As on O's site in HfZrO4 in P21 (an ordered alloy, on the 2a site with 2 Zr + 1 Hf + 1 O neighbours at a mean 2.21 Å) was studied in HSE (remark: a charge may not be stable; not checked against measurements), where its emission width at 300 K (hole capture at charge -1) equals 0.60 eV.